Task: estimate the DFT-r2SCAN result for a double perovskite Ba₂YTaO₆(110) slab in Fm3̄m (6.0 Å film).
Answer: conduction band minimum below the vacuum level 2.51 eV